First-principles data

Q: What does HSE06 give for interstitial W (W_i) in cristobalite-like GeSe2 (space group I-42d) (remark: a lower state may be missing; this method missed its lab check on levels)?
A: The zero-phonon line for electron capture in charge state +2 is 1.28 eV, the Franck–Condon relaxation energy on electron trapping by the +2 charge state is 0.21 eV, the average phonon energy for electron capture in charge state +2 is 19 meV, the lower-bound Huang-Rhys factor for capture of an electron by the defect with charge +2 is 10.9, the classical electron capture barrier for charge state +2 is 1.40 eV and the vertical emission energy for radiative electron capture by the +2 state is 1.08 eV.

Task: estimate the HSE06 on r²SCAN geometries result for 2H-CdS (P6₃mc) doped with I at 6.25% of the S sites (1.2×10²¹ I per cm³) (periodically repeated neutral impurity, at the pure host's r2SCAN+rVV10 lattice constants, SOC not included) (remark: not checked against measurements).
Answer: n/ND 1 and calculated band gap of the pristine host 2.215 eV